DFT results

We ran r2SCAN on ZrRu$_4$Al$_3$ (P4/mmm, No. 123) and found that its wavelength (dip in reflectance) is 610 nm and its reflectance (dip in reflectance) is 33 %.

When Ca$_3$Cu$_4$Si$_2$ (C2/m, No. 12) is calculated with r2SCAN, the wavelength (dip in reflectance) is 690 nm and the reflectance (dip in reflectance) is 51 %.

When Hf$_2$NiPd$_3$Al$_2$ (P3m1, No. 156) is calculated with r2SCAN, the wavelength (dip in reflectance) is 620 nm and the reflectance (dip in reflectance) is 34 %.

We ran r2SCAN on WCrRh$_6$ (P4/mmm, No. 123) and found that its wavelength (dip in reflectance) is 470 nm and its reflectance (dip in reflectance) is 66 %.

We ran r2SCAN on MnNi$_2$Pt (P4/mmm, No. 123) and found that its wavelength (dip in reflectance) is 670 nm and its reflectance (dip in reflectance) is 49 %.

When SrRuRhSb$_2$ (I$\bar{4}$m2, No. 119) is calculated with r2SCAN, the wavelength (dip in reflectance) is 430 nm and the reflectance (dip in reflectance) is 34 %.

We ran r2SCAN on VFe$_2$ (I4/mmm, No. 139) and found that its wavelength (dip in reflectance) is 570 nm and its reflectance (dip in reflectance) is 50 %.

We ran r2SCAN on Ta2VMn (P4/mmm) and found that its wavelength (dip in reflectance) is 620 nm and its reflectance (dip in reflectance) is 52 %.

We ran r2SCAN on Zr2Al (I4/mcm) and found that its wavelength (dip in reflectance) is 670 nm and its reflectance (dip in reflectance) is 49 %.

When Zr3Te4 (P63/m) is calculated with r2SCAN+rVV10, the wavelength (dip in reflectance) is 720 nm and the reflectance (dip in reflectance) is 32 %.

When Zr4Ru7Si6 (Im-3m) is calculated with r2SCAN, the wavelength (dip in reflectance) is 430 nm and the reflectance (dip in reflectance) is 50 %.

When Ti$_2$AlGe$_3$ (Amm2, No. 38) is calculated with r2SCAN, the wavelength (dip in reflectance) is 400 nm and the reflectance (dip in reflectance) is 49 %.